## CoNi2(0001) (space group #164), 12.0 Å thick film
DFT-PBEsol results
density of electronic states g(E) within roughly 0.2 eV on either side of the Fermi level: 1.274 states/eV per atom
spin polarisation near the Fermi level: -74.26 %
largest single-site spin moment (m_max): 1.753 μ_B

## δ′-NbN (space group #194)
DFT-PBEsol results
density of electronic states g(E) within roughly 0.2 eV on either side of the Fermi level: 0.199 states/eV per atom
mean magnitude of the group velocity on the Fermi surface: 4.789 10⁵ m/s

## NbSiAs(100) (space group #129), 8.8 Å thick film
DFT (LDA) results
density of electronic states g(E) within roughly 0.2 eV on either side of the Fermi level: 0.517 states/eV per atom

## ZrWC2 (space group #187)
DFT-PBEsol results
density of electronic states g(E) within roughly 0.2 eV on either side of the Fermi level: 0.644 states/eV per atom
mean magnitude of the group velocity on the Fermi surface: 3.094 10⁵ m/s

## MnCoPd2 (space group Pmmm), (110) surface, 8.9 Å film
revPBE results
density of electronic states g(E) within roughly 0.2 eV on either side of the Fermi level: 0.978 states/eV per atom
spin polarisation near the Fermi level: -65.74 %
largest single-site spin moment (m_max): 4.001 μ_B

## Hg, thin (001)-oriented layer, t ≈ 8 Å, outermost Hg atoms replaced with Zn
WC results
remark: doubtful
density of electronic states g(E) within roughly 0.2 eV on either side of the Fermi level: 0.282 states/eV per atom

## LuScPCl(11-20) (space group #160), 7.6 Å thick film
DFT-PBEsol results
density of electronic states g(E) within roughly 0.2 eV on either side of the Fermi level: 0.562 states/eV per atom

## Ag2In5 (space group #12)
DFT-r2SCAN results
density of electronic states g(E) within roughly 0.2 eV on either side of the Fermi level: 0.381 states/eV per atom

## cubic TiC(001), 4.3 Å thick film
DFT-PBE results
density of electronic states g(E) within roughly 0.2 eV on either side of the Fermi level: 0.208 states/eV per atom

## CoPd, thin (11-20)-oriented layer, t ≈ 8 Å, outermost Pd atoms replaced with Fe
DFT-PBEsol results
density of electronic states g(E) within roughly 0.2 eV on either side of the Fermi level: 1.091 states/eV per atom
spin polarisation near the Fermi level: -73.61 %
largest single-site spin moment (m_max): 3.009 μ_B

## WMo, (010) film, about 9 Å thick ({110} on the underlying cubic axes), with Nb for the outermost Mo
DFT (LDA) results
density of electronic states g(E) within roughly 0.2 eV on either side of the Fermi level: 0.710 states/eV per atom

## CoNiSnSi (space group P4mm)
DFT (LDA) results
remark: doubtful
density of electronic states g(E) within roughly 0.2 eV on either side of the Fermi level: 0.531 states/eV per atom

## ZrB2, thin (11-20)-oriented layer, t ≈ 9 Å, outermost Zr atoms replaced with Nb
r2SCAN+rVV10 results
density of electronic states g(E) within roughly 0.2 eV on either side of the Fermi level: 0.269 states/eV per atom

## Si2CGe(11-20) (space group #156), 8.5 Å thick film
WC results
remark: doubtful
density of electronic states g(E) within roughly 0.2 eV on either side of the Fermi level: 0.161 states/eV per atom

## ThAg2(11-20) (space group #191), 12.0 Å thick film
r2SCAN+SOC results
density of electronic states g(E) within roughly 0.2 eV on either side of the Fermi level: 0.892 states/eV per atom

## Ti2CN (space group P4/mmm), (110) surface, 8.6 Å film
DFT-PBE results
density of electronic states g(E) within roughly 0.2 eV on either side of the Fermi level: 0.269 states/eV per atom

## Ca2N (space group R-3m), (11-20) surface, 9.0 Å film
DFT-r2SCAN results
density of electronic states g(E) within roughly 0.2 eV on either side of the Fermi level: 0.318 states/eV per atom

## Cu2Sb-type MnAlGe (space group #129)
DFT-PBE results
density of electronic states g(E) within roughly 0.2 eV on either side of the Fermi level: 0.513 states/eV per atom
spin polarisation near the Fermi level: -46.44 %
largest single-site spin moment (m_max): 1.784 μ_B
lab value: ordered moment = 1.7 μB (Cu2Sb type, for Mn, M(I) site)

## C49 TiSi2(001), 7.1 Å thick film
r2SCAN+rVV10 results
density of electronic states g(E) within roughly 0.2 eV on either side of the Fermi level: 0.422 states/eV per atom

## YTiGe(100) (space group #129), 8.0 Å thick film
DFT-r2SCAN results
density of electronic states g(E) within roughly 0.2 eV on either side of the Fermi level: 1.241 states/eV per atom

## Sn2GePb (space group P3m1)
DFT (LDA) results
density of electronic states g(E) within roughly 0.2 eV on either side of the Fermi level: 0.218 states/eV per atom
mean magnitude of the group velocity on the Fermi surface: 4.090 10⁵ m/s

## HfTi2 (space group P-6m2), (11-20) surface, 4.7 Å film
PW91 results
density of electronic states g(E) within roughly 0.2 eV on either side of the Fermi level: 1.822 states/eV per atom

## HfMoSi(010) (space group #62), 3.5 Å thick film
DFT-PBE results
density of electronic states g(E) within roughly 0.2 eV on either side of the Fermi level: 0.738 states/eV per atom

## CuSnO2 (space group #99), free-standing 2D crystal, N = 2 layers
PBE+D3 results
remark: doubtful
density of electronic states g(E) within roughly 0.2 eV on either side of the Fermi level: 0.324 states/eV per atom